Computed values

Formula & Case & Method & Remark & ΔE$_{rxn}$ (separated reactants → separated products, best site found) [eV] \\
\hline
NH$_2$/NH-terminated a-Si$_3$N$_4$ (4.3 NH$_2$ nm⁻², 4.3 NH nm⁻²) & etch step (*N)2(*NH)SiF + HF(g) + NH3(g) → (*N)2SiF2 + *NH2 + NH3(g) (HF breaking the Si-N back bond (to *NH), with NH3 as the proton's relay), Si site with initial bond lengths Si-F 1.61 Å and Si-N 1.70, 1.78, 1.82 Å, breaking the 1.70 Å bond, 1.16 nm² cell & rev-vdW-DF2//r2SCAN+rVV10 & not checked against measurements; one patch of a glass that a learned potential made; one site of one small amorphous model; other bonds change too; the surface is metastable, as it has a lower form & 1.08 \\